hexagonal nickel nitride, neutral N(i) center, 24 atoms/cell
functional: vdW-DF2
density of states within about 0.4 eV of the Fermi level: 0.622 states/eV per atom

lithium antimonide [Pm-3m, no. 221]
functional: revTPSS
density of states within about 0.4 eV of the Fermi level: 0.412 states/eV per atom

ScIn2N3 [Cmc21], (100) surface, 10.7 Å film
functional: DFT (PBE)
electron affinity: 4.26 eV

Ge3C [R3m, no. 160], Sb(Ge) center (next to 3 C), substitution level 1/21
functional: DFT-LDA
lattice constant a: 3.616 Å
lattice constant c: 17.98 Å
mean distance from the doped site to its 3 nearest neighbours: 2.476 Å
change in volume per atom: 2.044 %

Ga3AlN4 [P3m1], (11-20) surface, 6.3 Å film
functional: AM05
ionization potential: 5.78 eV

SnSi3CGe3(010) surface [Cm, no. 8], 11.4 Å thick layer
functional: DFT (PBEsol)
surface energy: 1.11 J/m2

Ga2S2Te [I41md, no. 109], neutral Te(S) center, 30-atom host supercell, chemical potentials taken from the elemental phases
functional: DFT (PBEsol)
formation energy: 0.95 eV

Ga3P2As(11-20) surface [P3m1, no. 156], 3.9 Å thick layer
functional: PET-OMat-S+D3(BJ) (machine-learned potential)
surface energy: 0.77 J/m2

TaWSi4 [Cmmm], (010) surface, 8.0 Å film
functional: DFT (PBEsol)
surface energy: 2.43 J/m2

NbTiN2(001) surface [I41/amd, no. 141], 8.7 Å thick layer
functional: DFT (PBE)
work function: 2.91 eV

B2 CoGa [Pm-3m], (110) surface, 8.2 Å film
functional: DFT (PBE)
density of states within about 0.2 eV of the Fermi level: 0.810 states/eV per atom

L12 PtNi3 [Pm-3m], (111) surface, 6.3 Å film
functional: DFT (PBEsol)
remark: doubtful
density of states within about 0.2 eV of the Fermi level: 1.870 states/eV per atom

AlSc2GaIn2N6 [Cm, no. 8]
functional: rVV10
remark: doubtful
hole mass (harmonic mean over directions): 1.775 m_e

SnSSe [P21/m, no. 11], 2D form, 2-layer-thick film
functional: HSE06+D3(BJ)
ionization potential: 6.57 eV

CdHgZn2S4 [P3m1]
functional: DFT (PBE)
computed widest gap near the Fermi level: 0.812 eV
computed gap between filled and empty levels: 0.812 eV

CuAl [R-3m, no. 166], neutral Al(Cu) center, Al-rich case, periodic cell with 32 atoms
functional: PET-OMAD-S (machine-learned potential)
formation energy: 0.14 eV

ZnPdSc [Cmcm, no. 63]
functional: r2SCAN meta-GGA
density of states within about 0.2 eV of the Fermi level: 0.563 states/eV per atom

HfZr2GeO8 [Pmmm]
functional: MACE-MPA-0 (machine-learned potential)
volume: 12.3 Å³/atom

MoZrTeO8 [P3m1, no. 156]
functional: PBE+D3(BJ)
remark: doubtful
electron effective mass: 3.67 m_e

VTaMgO6 [Amm2, no. 38]
functional: MACE-MPA-0+D3(BJ) (machine-learned potential)
bulk modulus: 63 GPa

Zn2PBr [R3m]
functional: PBE+D3(BJ)
lowest optical phonon at the zone centre (negative if imaginary): 47.56 cm⁻¹

Ni2Cu3Al5 [P4/mmm]
functional: SevenNet-0 (machine-learned potential)
remark: doubtful: it relaxed to a cell whose proportions differ from the given one's by over 8%
shear modulus (Hill average): 25.37 GPa
Young's modulus (Hill average): 70.98 GPa
elastic constant C11: 165.5 GPa
elastic constant C12: 122.4 GPa
elastic constant C13: 103.1 GPa
elastic constant C33: 114.1 GPa

MgIn3 [I4/mmm], (100) surface, 9.2 Å film
functional: DFT (PBE)
mean distance to the nearest neighbour: 3.232 Å
distance between the film's outermost nuclei: 7.095 Å
shortest distance between two atoms: 3.174 Å

W2CuNa2O8 [P-1, no. 2]
functional: DFT (PBE)
formation energy: -1.87 eV/atom